[PBE] MoWTa2P4 in Amm2, #38, Te_P (next to 1 Mo, 4 Ta and 1 W), site fraction 1/12 (remark: doubtful: it includes the strain energy of another functional's geometry): substitutional energy = 3.45 eV